Computed values

1. CH2CCHNH adsorbed on Al/Cu-terminated θ-CuAl2(101): rev-vdW-DF2 internal N-H bond length of the adsorbate 1.02 Å